Calculations on Zr(SeO₃)₂ (space group P2₁/c) with r2SCAN yield a conduction-band effective mass of 1.10 m_0.

Calculations on ZnMo₂O₄ (space group P1) with r²SCAN+U yield a conduction-band effective mass of 0.49 m_0.

With r²SCAN+U, we obtain for Ti₄Ge(PO₄)₆ (space group R3) a conduction-band effective mass of 34.00 m_0.

Calculations on MgSiF6·6H2O (space group P21/c) with r²SCAN+rVV10 yield a conduction-band effective mass of 0.58 m_0.

Calculations on K₂ErSbTe₄ (space group P2/m) with r²SCAN+rVV10 yield a conduction-band effective mass of 0.26 m_0.

Calculations on ErMo(CN)₈·4H₂O (space group P4/nmm) with r²SCAN+rVV10 yield a conduction-band effective mass of 26.00 m_0.

With r2SCAN, we obtain for Cs₂TiW₃O₁₂ (space group R3̄m) a conduction-band effective mass of 1.30 m_0.

Calculations on C₁₀H₄O₄Pb (space group P1̄) with r²SCAN+rVV10 yield a conduction-band effective mass of 4.90 m_0.

With r²SCAN+rVV10, we obtain for Rb₂CuCl₅ (space group I4mm) a conduction-band effective mass of 7.50 m_0.

With r2SCAN, we obtain for BaPbGa₄O₈ (space group Imm2) a conduction-band effective mass of 1.90 m_0.

With r²SCAN+rVV10, we obtain for HgAs (space group R3̄m) a conduction-band effective mass of 0.17 m_0.

With r²SCAN+U, we obtain for SrAg₂FeF₈ (space group P2/m) a conduction-band effective mass of 4.20 m_0.